{"compound": "Ni4Co3Fe2Mn", "space_group": "Pmm2, No. 25", "method": "GGA-PBEsol", "remark": "doubtful", "density of states within about 0.4 eV of the Fermi level [states/eV per atom]": 1.160, "spin polarisation near the Fermi level [%]": -40.30, "shear modulus (Hill average) [GPa]": 119.3, "Young's modulus (Hill average) [GPa]": 302.8, "largest spin moment on one atom [μB]": 2.630, "energy of mixing from MnFe5Ni4 and MnCo5Ni4 in the Pmmm structure [meV/atom]": 0.480}
{"compound": "Zr5CaN6(010) surface", "space_group": "C2/m, No. 12", "system": "thickness t = 4.9 Å", "method": "HISS", "remark": "doubtful", "work function [eV]": 2.7}